Computed values

We ran r2SCAN+rVV10 with HSE06 band edges on Pnma SrCaSi(001) on a C2/m magnesium metavanadate (001) substrate and found that its valence offset (film less substrate) is 3.02 eV and its conduction offset (film less substrate) is -0.116 eV.

We ran r2SCAN+rVV10 with HSE06 band edges on R3c Ag3AsSe3(11-20) on R-3m NaN3(01-12) and found that its valence offset (film less substrate) is 1.65 eV and its conduction offset (film less substrate) is -2.24 eV.

When Pnma Ca2Sn(101) on P-3m1 La2O2Se(01-11) is calculated with r2SCAN+rVV10 with HSE06 band edges, the valence offset (film less substrate) is 2.30 eV and the conduction offset (film less substrate) is -0.585 eV.

We ran r2SCAN+rVV10 with HSE06 band edges on R3̄m cadmium cyanamide (011̄2) on a P6₃mc cadmium sulfide (101̄0) substrate and found that its valence offset (film less substrate) is 0.251 eV and its conduction offset (film less substrate) is 1.66 eV.

When P2₁/m vanadium pentoxide (001) on a F4̄3m boron nitride (110) substrate is calculated with r2SCAN+rVV10 with HSE06 band edges, the valence offset (film less substrate) is -1.44 eV and the conduction offset (film less substrate) is -4.40 eV.

When P-4m2 AlInAs2(112) [zincblende (110)] on P-4m2 HgCdTe2(100) [zincblende (110)] is calculated with r2SCAN+rVV10 with HSE06 band edges, the valence offset (film less substrate) is 0.0535 eV and the conduction offset (film less substrate) is 1.02 eV.

When I4̄2d copper aluminum disulfide (101) on a Pm3̄m barium stannate (110) substrate, fit 2 is calculated with r2SCAN+rVV10 with HSE06 band edges, the valence offset (film less substrate) is 2.49 eV and the conduction offset (film less substrate) is 3.04 eV.

We ran r2SCAN+rVV10 with HSE06 band edges on F-43m YPtSb(100) on Fm-3m LiI(100) and found that its valence offset (film less substrate) is 3.14 eV and its conduction offset (film less substrate) is -1.18 eV.